Relaxed structures from a DFT study of Ir on Cd's site in Mg3CdTe4 (P-43m)

They can include metastable forms and reference structures, such as a clean host or a free molecule. Learned potentials proposed many of the starting structures, and made any amorphous part.

A periodic cell (Cd5IrMg18Te24, charge -3), relaxed in HSE06:
48
Lattice="6.4584 -6.4584 6.4584 6.4584 -6.4584 -6.4584 6.4584 12.9167 0" pbc="T T T"
Te 11.379 4.918 -4.916
Te 7.903 -5.017 -4.772
Mg 9.707 -6.507 -3.323
Mg 6.428 -3.197 -3.328
Mg 9.73 -0.031 -3.312
Mg 12.873 3.291 -3.302
Mg 9.778 6.426 -3.294
Mg 6.527 3.255 -3.23
Te 11.314 -4.84 -1.695
Te 14.551 -1.67 -1.674
Te 8.08 -1.584 -1.684
Te 11.297 1.623 -1.662
Te 4.788 -4.773 -1.637
Te 4.973 1.657 -1.624
Te 14.584 4.771 -1.638
Te 8.122 4.888 -1.63
Te 17.678 1.515 -1.444
Te 8.006 11.235 -1.422
Mg 2.648 2.676 -0.43
Cd 6.482 -6.436 -0.112
Mg 9.739 -3.177 -0.13
Cd 12.985 0.019 -0.022
Mg 9.724 3.262 -0.025
Mg 9.781 -9.625 0.078
Cd 12.811 -6.516 0.085
Mg 3.285 -3.164 0.099
Mg 16.216 -3.161 0.059
Cd 6.388 -0.108 0.092
Cd 6.37 6.405 0.076
Te 8.15 -4.765 1.438
Te 4.663 4.681 1.503
Te 14.566 -4.81 1.6
Te 11.307 -1.617 1.613
Te 8.108 1.669 1.586
Te 11.333 4.854 1.624
Te 8.076 8.056 1.646
Te 14.558 1.651 1.658
Te 11.121 -7.927 1.821
Te 4.99 -1.807 1.831
Mg 6.404 3.277 3.139
Mg 9.714 0.07 3.206
Mg 12.99 3.297 3.281
Mg 9.736 6.498 3.256
Mg 9.151 -6.044 3.719
Mg 6.845 -3.747 3.708
Te 8.106 -1.471 4.81
Te 11.302 1.665 4.824
Ir 7.256 -5.643 5.59

A periodic cell (Cd5IrMg18Te24, charge +2, net moment 3 μB), relaxed in HSE06:
48
Lattice="6.4584 -6.4584 6.4584 6.4584 -6.4584 -6.4584 6.4584 12.9167 0" pbc="T T T"
Ir 6.457 -6.457 -6.449
Te 7.998 -4.881 -5.102
Te 11.364 4.894 -5.103
Te 11.305 -1.626 -4.823
Te 8.066 1.63 -4.823
Mg 9.712 -6.514 -3.304
Mg 6.423 -3.226 -3.291
Mg 12.944 3.232 -3.294
Mg 9.658 6.519 -3.301
Mg 9.685 0.002 -3.247
Te 8.071 -8.067 -1.699
Te 11.217 -4.829 -1.692
Te 8.109 -1.702 -1.697
Te 11.265 1.703 -1.697
Te 8.154 4.83 -1.692
Te 11.304 8.066 -1.694
Te 14.477 -1.6 -1.61
Te 4.896 1.598 -1.605
Te 11.374 -11.337 -1.327
Te 7.99 11.335 -1.332
Mg 16.024 -3.297 -0.093
Mg 3.35 3.298 -0.092
Cd 12.852 -6.409 -0.007
Mg 9.671 -3.25 0.012
Cd 6.552 -0.057 -0.001
Cd 12.823 0.053 -0.005
Mg 9.699 3.25 0.011
Cd 6.525 6.409 -0.004
Cd 12.917 6.455 -0.002
Mg 3.361 -3.322 0.079
Mg 16.01 3.325 0.085
Te 11.258 -1.634 1.631
Te 8.114 1.635 1.632
Te 11.225 -8.058 1.66
Te 8.079 -4.865 1.67
Te 4.91 -1.693 1.669
Te 14.459 1.694 1.667
Te 11.291 4.864 1.669
Te 8.148 8.068 1.66
Mg 12.915 -3.211 3.215
Mg 9.686 0 3.227
Mg 6.453 3.211 3.214
Mg 9.69 -6.406 3.304
Mg 6.533 -3.262 3.305
Mg 12.834 3.256 3.305
Mg 9.682 6.406 3.3
Te 8.075 -1.608 4.882
Te 11.295 1.603 4.885

A periodic cell (Cd5IrMg18Te24, charge +2, net moment 1 μB), relaxed in HSE06 with forces of up to 0.13 eV/Å left:
48
Lattice="6.4584 -6.4584 6.4584 6.4584 -6.4584 -6.4584 6.4584 12.9167 0" pbc="T T T"
Te 7.892 -5.024 -5.038
Te 11.469 5.033 -5.038
Te 11.266 -1.666 -4.84
Te 8.104 1.668 -4.839
Mg 9.706 -6.541 -3.278
Mg 6.384 -3.216 -3.276
Mg 9.686 0.002 -3.263
Mg 12.982 3.22 -3.278
Mg 9.663 6.547 -3.275
Te 4.836 -4.835 -1.661
Te 11.214 -4.834 -1.697
Te 8.108 -1.702 -1.711
Te 11.266 1.703 -1.71
Te 8.157 4.833 -1.698
Te 14.537 4.834 -1.666
Te 14.485 -1.611 -1.603
Te 4.888 1.609 -1.598
Te 1.59 -1.586 -1.371
Te 17.78 1.587 -1.359
Mg 16.101 -3.25 -0.096
Mg 3.27 3.251 -0.096
Cd 12.868 -6.394 -0.007
Mg 9.674 -3.25 0.004
Cd 6.55 -0.055 -0.005
Cd 12.825 0.05 -0.007
Mg 9.697 3.249 0.003
Cd 6.509 6.393 -0.005
Cd 12.917 6.456 0.003
Mg 3.343 -3.338 0.113
Mg 16.028 3.341 0.118
Te 11.259 -1.636 1.625
Te 8.113 1.638 1.626
Te 11.234 -8.023 1.668
Te 8.077 -4.849 1.665
Te 4.902 -1.689 1.667
Te 14.466 1.689 1.665
Te 11.292 4.85 1.664
Te 8.138 8.03 1.668
Mg 12.917 -3.211 3.213
Mg 9.686 0.001 3.228
Mg 6.45 3.212 3.212
Mg 9.688 -6.384 3.298
Mg 6.539 -3.243 3.301
Mg 12.828 3.24 3.298
Mg 9.685 6.388 3.298
Te 8.074 -1.593 4.869
Te 11.298 1.592 4.873
Ir 12.917 6.456 6.346

A periodic cell (Cd5IrMg18Te24, charge +3), relaxed in DD-RSH-CAM:
48
Lattice="6.4584 -6.4584 6.4584 6.4584 -6.4584 -6.4584 6.4584 12.9167 0" pbc="T T T"
Ir 12.9 6.459 -6.444
Te 7.902 -5.009 -5.007
Te 11.45 4.995 -5.006
Te 11.249 -1.697 -4.839
Te 8.11 1.676 -4.838
Mg 9.678 -0.012 -3.292
Mg 9.757 -6.586 -3.194
Mg 6.327 -3.166 -3.199
Mg 13.013 3.146 -3.202
Mg 9.602 6.565 -3.197
Te 11.22 -4.817 -1.694
Te 8.111 -1.693 -1.721
Te 11.245 1.664 -1.715
Te 8.14 4.793 -1.695
Te 14.478 -1.617 -1.619
Te 4.882 1.594 -1.618
Te 14.566 4.783 -1.642
Te 11.244 8.109 -1.633
Te 17.901 1.449 -1.449
Te 7.901 11.465 -1.44
Mg 16.063 -3.29 -0.142
Mg 3.301 3.274 -0.148
Cd 12.883 -6.369 -0.011
Mg 9.689 -3.217 -0.022
Cd 6.552 -0.055 -0.011
Cd 12.812 0.029 -0.008
Mg 9.67 3.194 -0.019
Cd 6.482 6.346 -0.01
Cd 12.909 6.444 -0.017
Mg 16.089 3.273 0.119
Mg 9.72 9.623 0.12
Te 11.236 -8.038 1.649
Te 8.079 -4.833 1.594
Te 4.865 -1.689 1.649
Te 11.249 -1.639 1.635
Te 8.109 1.617 1.636
Te 11.274 4.814 1.599
Te 14.485 1.673 1.655
Te 8.115 8.024 1.653
Mg 9.709 -6.319 3.207
Mg 6.591 -3.206 3.207
Mg 12.905 -3.218 3.197
Mg 9.681 -0.01 3.231
Mg 6.453 3.196 3.197
Mg 12.762 3.19 3.216
Mg 9.645 6.305 3.208
Te 8.057 -1.605 4.862
Te 11.302 1.582 4.869

A periodic cell (Cd5IrMg18Te24, charge +2, net moment 1 μB), relaxed in DD-RSH-CAM with forces of up to 0.14 eV/Å left:
48
Lattice="6.4584 -6.4584 6.4584 6.4584 -6.4584 -6.4584 6.4584 12.9167 0" pbc="T T T"
Te 7.924 -5.063 -5.049
Te 11.434 5.072 -5.045
Te 11.252 -1.679 -4.839
Te 8.117 1.682 -4.838
Mg 9.722 -6.56 -3.259
Mg 6.395 -3.246 -3.288
Mg 9.685 0.002 -3.262
Mg 12.972 3.247 -3.29
Mg 9.645 6.565 -3.255
Te 4.832 -4.825 -1.655
Te 11.21 -4.832 -1.691
Te 8.107 -1.714 -1.725
Te 11.267 1.714 -1.723
Te 8.16 4.831 -1.691
Te 14.542 4.823 -1.66
Te 14.472 -1.615 -1.616
Te 4.902 1.614 -1.61
Te 1.613 -1.532 -1.372
Te 17.761 1.533 -1.359
Mg 16.099 -3.23 -0.099
Mg 3.272 3.232 -0.1
Cd 6.46 -6.461 0.012
Cd 12.884 -6.392 -0.007
Mg 9.673 -3.239 0.005
Cd 6.545 -0.07 -0.005
Cd 12.83 0.065 -0.008
Mg 9.699 3.24 0.005
Cd 6.492 6.39 -0.005
Mg 3.335 -3.316 0.111
Mg 16.036 3.318 0.116
Te 11.257 -1.628 1.628
Te 8.113 1.631 1.628
Te 11.245 -8.048 1.661
Te 8.087 -4.847 1.668
Te 4.908 -1.711 1.688
Te 14.46 1.711 1.686
Te 11.284 4.849 1.668
Te 8.128 8.054 1.661
Mg 12.923 -3.2 3.209
Mg 9.686 0.002 3.233
Mg 6.444 3.201 3.207
Mg 9.717 -6.38 3.277
Mg 6.533 -3.277 3.32
Mg 12.836 3.275 3.318
Mg 9.658 6.386 3.279
Te 8.079 -1.613 4.865
Te 11.294 1.613 4.87
Ir 12.915 6.454 6.347

A periodic cell (Cd5IrMg18Te24, charge +1, net moment 2 μB), relaxed in DD-RSH-CAM:
48
Lattice="6.4584 -6.4584 6.4584 6.4584 -6.4584 -6.4584 6.4584 12.9167 0" pbc="T T T"
Ir 6.457 -6.457 -6.43
Te 8.031 -4.888 -5.073
Te 11.333 4.897 -5.076
Te 11.294 -1.628 -4.824
Te 8.073 1.632 -4.824
Mg 9.669 -6.504 -3.33
Mg 6.438 -3.253 -3.321
Mg 12.93 3.255 -3.326
Mg 9.701 6.507 -3.327
Mg 9.685 0.004 -3.242
Te 4.843 -4.837 -1.69
Te 11.206 -4.848 -1.696
Te 8.112 -1.714 -1.701
Te 11.263 1.715 -1.702
Te 8.163 4.846 -1.698
Te 14.532 4.834 -1.696
Te 14.486 -1.625 -1.621
Te 4.888 1.626 -1.615
Te 1.562 -1.561 -1.356
Te 17.807 1.562 -1.348
Mg 16.064 -3.29 -0.083
Mg 3.307 3.291 -0.081
Cd 6.46 -6.462 0.007
Cd 12.851 -6.436 -0.004
Mg 9.675 -3.263 0.01
Cd 6.518 -0.073 -0.007
Cd 12.854 0.069 -0.011
Mg 9.696 3.264 0.009
Cd 6.523 6.434 -0.002
Mg 3.308 -3.306 0.057
Mg 16.064 3.307 0.063
Te 11.264 -1.636 1.617
Te 8.104 1.641 1.618
Te 11.213 -8.05 1.688
Te 8.087 -4.848 1.685
Te 4.887 -1.713 1.677
Te 14.482 1.711 1.676
Te 11.285 4.848 1.685
Te 8.159 8.055 1.687
Mg 12.925 -3.2 3.217
Mg 9.684 0.002 3.208
Mg 6.439 3.203 3.216
Mg 9.657 -6.424 3.348
Mg 6.499 -3.285 3.338
Mg 12.872 3.282 3.337
Mg 9.718 6.427 3.346
Te 8.085 -1.6 4.842
Te 11.287 1.598 4.845

A periodic cell (Cd5IrMg18Te24, net moment 3 μB), relaxed in DD-RSH-CAM:
48
Lattice="6.4584 -6.4584 6.4584 6.4584 -6.4584 -6.4584 6.4584 12.9167 0" pbc="T T T"
Ir 12.914 6.459 -6.452
Te 8.003 -4.917 -4.907
Te 11.365 4.918 -4.907
Te 11.264 -1.655 -4.831
Te 8.104 1.656 -4.832
Mg 9.658 -6.479 -3.262
Mg 6.445 -3.259 -3.262
Mg 12.923 3.259 -3.262
Mg 9.713 6.483 -3.262
Mg 9.685 0.002 -3.245
Te 11.249 -4.831 -1.666
Te 8.097 -1.664 -1.671
Te 11.276 1.663 -1.669
Te 8.124 4.83 -1.669
Te 4.804 -4.802 -1.628
Te 14.541 -1.631 -1.635
Te 4.833 1.63 -1.632
Te 14.567 4.803 -1.632
Te 1.547 -1.544 -1.534
Te 17.822 1.547 -1.533
Mg 9.709 -9.709 0.013
Cd 6.458 -6.459 -0.007
Cd 12.894 -6.447 0
Mg 9.685 -3.233 -0.005
Mg 16.166 -3.198 -0.003
Cd 6.469 -0.035 -0.005
Cd 12.906 0.031 -0.005
Mg 3.205 3.198 -0.004
Mg 9.686 3.233 -0.005
Cd 6.479 6.443 -0.001
Mg 9.661 9.711 0.013
Te 8.096 -4.823 1.639
Te 11.272 -1.628 1.631
Te 8.098 1.63 1.632
Te 11.275 4.826 1.639
Te 11.258 -8.082 1.658
Te 4.836 -1.666 1.66
Te 14.535 1.669 1.66
Te 8.111 8.085 1.656
Mg 12.916 -3.222 3.225
Mg 9.686 0.002 3.239
Mg 6.453 3.223 3.225
Mg 9.658 -6.452 3.267
Mg 6.464 -3.266 3.267
Mg 12.905 3.267 3.267
Mg 9.712 6.456 3.265
Te 8.088 -1.635 4.832
Te 11.285 1.636 4.834

A periodic cell (Cd5IrMg18Te24, charge -1, net moment 2 μB), relaxed in DD-RSH-CAM:
48
Lattice="6.4584 -6.4584 6.4584 6.4584 -6.4584 -6.4584 6.4584 12.9167 0" pbc="T T T"
Te 7.937 -4.973 -4.999
Te 11.429 4.978 -4.998
Te 11.27 -1.651 -4.83
Te 8.098 1.654 -4.83
Mg 9.598 -6.433 -3.331
Mg 6.483 -3.31 -3.328
Mg 12.884 3.314 -3.329
Mg 9.77 6.439 -3.329
Mg 12.902 -3.238 -3.223
Mg 9.684 0.003 -3.232
Mg 6.465 3.24 -3.223
Te 4.841 -4.838 -1.652
Te 11.228 -4.838 -1.666
Te 8.089 -1.678 -1.673
Te 11.282 1.68 -1.673
Te 8.141 4.839 -1.668
Te 14.534 4.837 -1.654
Te 14.54 -1.657 -1.617
Te 4.832 1.658 -1.614
Te 1.683 -1.677 -1.508
Te 17.701 1.666 -1.493
Mg 9.638 -9.636 0.041
Cd 6.459 -6.461 0.01
Cd 12.888 -6.451 -0.007
Mg 9.661 -3.253 0.016
Cd 6.458 -0.038 -0.013
Cd 12.915 0.037 -0.015
Mg 9.709 3.255 0.015
Cd 6.485 6.449 -0.005
Mg 9.737 9.632 0.044
Mg 16.207 -3.163 0.059
Mg 3.162 3.166 0.058
Te 11.271 -1.632 1.626
Te 8.097 1.636 1.627
Te 11.266 -8.061 1.673
Te 8.083 -4.83 1.695
Te 4.849 -1.653 1.674
Te 14.52 1.656 1.671
Te 11.285 4.834 1.696
Te 8.104 8.063 1.677
Mg 9.685 0.003 3.242
Mg 9.654 -6.486 3.326
Mg 6.418 -3.271 3.331
Mg 12.947 3.27 3.327
Mg 9.72 6.493 3.331
Te 8.104 -1.632 4.845
Te 11.268 1.633 4.849
Ir 12.924 6.448 6.17

A periodic cell (Cd5IrMg18Te24, charge -2, net moment 1 μB), relaxed in DD-RSH-CAM with forces of up to 0.12 eV/Å left:
48
Lattice="6.4584 -6.4584 6.4584 6.4584 -6.4584 -6.4584 6.4584 12.9167 0" pbc="T T T"
Te 7.82 -5.09 -4.881
Te 11.36 4.912 -4.935
Mg 9.668 -6.508 -3.358
Mg 6.412 -3.234 -3.357
Mg 9.725 -0.043 -3.318
Mg 12.84 3.284 -3.315
Mg 9.764 6.407 -3.302
Mg 6.518 3.266 -3.221
Te 4.797 -4.796 -1.65
Te 11.272 -4.839 -1.727
Te 8.084 -1.644 -1.715
Te 11.274 1.631 -1.661
Te 14.556 4.785 -1.663
Te 14.549 -1.658 -1.646
Te 4.957 1.665 -1.597
Te 8.129 4.871 -1.614
Te 11.233 -11.219 -1.446
Te 1.714 -1.668 -1.422
Mg 2.653 2.659 -0.415
Cd 6.461 -6.456 -0.085
Mg 9.741 -3.184 -0.108
Cd 12.804 -6.472 0.049
Cd 12.963 0.047 -0.012
Mg 9.725 3.255 0.004
Mg 9.695 -9.551 0.135
Mg 16.189 -3.176 0.074
Cd 6.451 -0.115 0.06
Cd 6.398 6.389 0.094
Mg 3.346 -3.244 0.163
Te 8.14 -4.777 1.479
Te 4.671 4.677 1.507
Te 14.54 -4.818 1.616
Te 11.304 -1.62 1.621
Te 8.117 1.653 1.615
Te 14.541 1.68 1.696
Te 11.328 4.859 1.682
Te 8.102 8.047 1.696
Te 11.146 -7.912 1.812
Te 5 -1.77 1.818
Mg 6.409 3.284 3.143
Mg 9.741 0.062 3.229
Mg 9.759 6.501 3.336
Mg 12.983 3.323 3.352
Mg 9.34 -6.134 3.583
Mg 6.773 -3.572 3.577
Te 8.13 -1.5 4.845
Te 11.315 1.666 4.862
Ir 7.176 -5.733 5.436

A periodic cell (Cd5IrMg18Te24, charge -3), relaxed in DD-RSH-CAM:
48
Lattice="6.4584 -6.4584 6.4584 6.4584 -6.4584 -6.4584 6.4584 12.9167 0" pbc="T T T"
Te 11.368 4.909 -4.906
Te 7.898 -5.02 -4.782
Mg 9.696 -6.501 -3.33
Mg 6.429 -3.206 -3.334
Mg 9.728 -0.031 -3.312
Mg 12.874 3.289 -3.304
Mg 9.775 6.429 -3.293
Mg 6.527 3.255 -3.235
Te 11.312 -4.839 -1.696
Te 14.555 -1.67 -1.676
Te 8.084 -1.593 -1.688
Te 11.293 1.628 -1.665
Te 4.789 -4.773 -1.638
Te 4.968 1.667 -1.631
Te 14.587 4.768 -1.645
Te 8.119 4.881 -1.631
Te 17.698 1.509 -1.439
Te 7.999 11.255 -1.42
Mg 2.642 2.666 -0.431
Cd 6.483 -6.438 -0.103
Mg 9.741 -3.177 -0.126
Cd 12.982 0.023 -0.025
Mg 9.721 3.259 -0.027
Mg 9.79 -9.635 0.07
Cd 12.816 -6.517 0.081
Mg 3.271 -3.157 0.093
Mg 16.216 -3.16 0.055
Cd 6.388 -0.106 0.084
Cd 6.373 6.405 0.072
Te 8.154 -4.759 1.447
Te 4.67 4.689 1.509
Te 14.568 -4.808 1.6
Te 11.308 -1.617 1.614
Te 8.108 1.669 1.59
Te 11.323 4.849 1.628
Te 14.559 1.658 1.66
Te 8.082 8.057 1.651
Te 11.129 -7.941 1.812
Te 4.972 -1.799 1.825
Mg 6.404 3.276 3.14
Mg 9.716 0.067 3.206
Mg 12.992 3.307 3.29
Mg 9.745 6.504 3.268
Mg 9.147 -6.036 3.73
Mg 6.854 -3.756 3.72
Te 8.113 -1.479 4.804
Te 11.301 1.668 4.821
Ir 7.258 -5.644 5.596

A periodic cell (Cd5IrMg18Te24, charge +2, net moment 3 μB), relaxed in DD-RSH-CAM:
48
Lattice="6.4584 -6.4584 6.4584 6.4584 -6.4584 -6.4584 6.4584 12.9167 0" pbc="T T T"
Ir 6.456 -6.456 -6.45
Te 7.999 -4.879 -5.113
Te 11.362 4.892 -5.115
Te 11.3 -1.632 -4.821
Te 8.071 1.636 -4.821
Mg 9.707 -6.513 -3.303
Mg 6.422 -3.229 -3.29
Mg 12.945 3.235 -3.294
Mg 9.663 6.518 -3.3
Mg 9.685 0.002 -3.249
Te 8.078 -8.074 -1.7
Te 11.213 -4.825 -1.699
Te 8.113 -1.707 -1.704
Te 11.261 1.709 -1.704
Te 8.158 4.826 -1.699
Te 11.297 8.073 -1.695
Te 14.484 -1.604 -1.613
Te 4.889 1.602 -1.608
Te 11.372 -11.334 -1.314
Te 7.993 11.332 -1.319
Mg 16.027 -3.298 -0.094
Mg 3.347 3.299 -0.093
Cd 12.852 -6.409 -0.007
Mg 9.671 -3.251 0.011
Cd 6.553 -0.057 -0.001
Cd 12.822 0.053 -0.005
Mg 9.699 3.251 0.01
Cd 6.525 6.409 -0.003
Cd 12.917 6.455 -0.003
Mg 3.358 -3.322 0.083
Mg 16.014 3.326 0.089
Te 11.253 -1.639 1.634
Te 8.118 1.64 1.635
Te 11.22 -8.062 1.669
Te 8.083 -4.861 1.672
Te 4.902 -1.697 1.675
Te 14.466 1.697 1.673
Te 11.288 4.859 1.671
Te 8.152 8.071 1.669
Mg 12.914 -3.212 3.214
Mg 9.686 0.001 3.227
Mg 6.454 3.212 3.212
Mg 9.686 -6.406 3.303
Mg 6.534 -3.264 3.304
Mg 12.835 3.258 3.304
Mg 9.686 6.406 3.3
Te 8.078 -1.612 4.876
Te 11.293 1.608 4.879

A periodic cell (Cd5IrMg18Te24, charge +2, net moment 1 μB), relaxed in DD-RSH-CAM with forces of up to 0.21 eV/Å left:
48
Lattice="6.4584 -6.4584 6.4584 6.4584 -6.4584 -6.4584 6.4584 12.9167 0" pbc="T T T"
Te 7.881 -5.031 -5.041
Te 11.481 5.041 -5.041
Te 11.258 -1.674 -4.838
Te 8.112 1.676 -4.838
Mg 9.703 -6.545 -3.279
Mg 6.38 -3.217 -3.276
Mg 9.686 0.002 -3.266
Mg 12.987 3.221 -3.279
Mg 9.666 6.55 -3.277
Te 4.829 -4.828 -1.662
Te 11.207 -4.832 -1.705
Te 8.111 -1.708 -1.719
Te 11.263 1.709 -1.718
Te 8.164 4.831 -1.706
Te 14.544 4.827 -1.666
Te 14.489 -1.616 -1.607
Te 4.884 1.615 -1.602
Te 1.586 -1.586 -1.366
Te 17.785 1.586 -1.353
Mg 16.107 -3.246 -0.097
Mg 3.264 3.247 -0.097
Cd 12.868 -6.392 -0.007
Mg 9.674 -3.25 0.002
Cd 6.548 -0.056 -0.005
Cd 12.826 0.051 -0.008
Mg 9.697 3.25 0
Cd 6.509 6.391 -0.005
Cd 12.917 6.456 0.003
Mg 3.338 -3.335 0.116
Mg 16.033 3.339 0.121
Te 11.254 -1.64 1.628
Te 8.117 1.642 1.629
Te 11.228 -8.024 1.675
Te 8.081 -4.844 1.67
Te 4.898 -1.695 1.672
Te 14.47 1.695 1.67
Te 11.289 4.845 1.669
Te 8.144 8.03 1.675
Mg 12.918 -3.211 3.212
Mg 9.686 0.001 3.227
Mg 6.449 3.211 3.211
Mg 9.685 -6.383 3.302
Mg 6.539 -3.243 3.302
Mg 12.829 3.24 3.3
Mg 9.688 6.387 3.302
Te 8.078 -1.596 4.865
Te 11.295 1.595 4.869
Ir 12.916 6.457 6.349
